crystal & space group & method & nearest-neighbour bond length d(Pd–Al) [Å] & nearest-neighbour bond length d(Ti–Al) [Å] \\
\hline
cubic Ti$_6$Pd$_7$Al$_{16}$ & Fm$\bar{3}$m, no. 225 & r2SCAN meta-GGA & 2.48 & 2.79 \\